Computed values

formula & space group & system & method & result \\
\hline
Ag3ZrSe4 & Fmm2 & - & DFT (PBEsol) & electronic density of states near the Fermi level (within about 0.4 eV) 0.631 states/eV per atom \\
SrY$_{3}$In$_{4}$ & P4/mmm & $\mathrm{Sr_{Y}}^{×}$ center (site 3 of 3), calculated in a cell of 32 atoms & rev-vdW-DF2 & electronic density of states near the Fermi level (within about 0.4 eV) 0.621 states/eV per atom \\
Pd$_{2}$In$_{3}$ & P$\bar{3}$m1 & $\mathrm{Tl_{In}}$ center (11-fold site), 1/27 substitution & SG4 & electronic density of states near the Fermi level (within about 0.4 eV) 0.270 states/eV per atom \\
HfGaAl$_{2}$ & I4/mmm & $\mathrm{Cd_{Al}}$ center, 1/18 substitution & r2SCAN meta-GGA & electronic density of states near the Fermi level (within about 0.4 eV) 0.307 states/eV per atom \\
YAuBi$_{2}$ & C2/m & $\mathrm{In_{Au}}$ center, 1/8 substitution & DFT-LDA & electronic density of states near the Fermi level (within about 0.4 eV) 0.382 states/eV per atom \\
LaNi$_{4}$Zn$_{2}$ & I4/mmm & $\mathrm{La_{Zn}}^{×}$ center, calculated in a cell of 28 atoms & HSE06 hybrid DFT & electronic density of states near the Fermi level (within about 0.4 eV) 0.403 states/eV per atom \\
Ca$_{2}$Ir$_{3}$AuGe$_{4}$ & P$\bar{4}$m2 & $\mathrm{V_{Ge}}^{×}$ center (site 2 of 3), calculated in a cell of 40 atoms & r2SCAN meta-GGA & electronic density of states near the Fermi level (within about 0.4 eV) 0.534 states/eV per atom \\
HfMn$_{2}$Pt$_{9}$ & P4/mmm & $\mathrm{Ag_{Pt}}$ center (site 4 of 4), 5.56% Ag substitution & r2SCAN meta-GGA & electronic density of states near the Fermi level (within about 0.4 eV) 0.599 states/eV per atom; spin polarization near E$_{F}$ 19.10 %; total spin moment m$_{s}$ of the cell 18.56 μ_B; largest atomic spin magnetic moment 4.207 μ_B \\